{"compound": "ilmenite-type magnesium metastannate", "method": "DFT (PBEsol)", "remark": "doubtful", "hole mass (harmonic mean over directions) [m_e]": 1.831}
{"compound": "In2SeS", "space_group": "P-6m2, #187", "method": "PET-OMat-S+D3(BJ) (machine-learned potential)", "shear modulus (Hill average) [GPa]": 16.22, "Young's modulus (Hill average) [GPa]": 41.49, "elastic constant C11 [GPa]": 70.80, "elastic constant C12 [GPa]": 27.13, "elastic constant C13 [GPa]": 13.68, "elastic constant C33 [GPa]": 43.54}
{"compound": "CdGeI4", "system": "atomically thin sheet", "method": "DFT (PBEsol)", "theoretical smallest direct gap [eV]": 2.404}
{"compound": "Bi6TeSe5", "space_group": "P3m1, #156", "method": "PBE+D3(BJ)", "volume [Å³ per atom]": 29.8}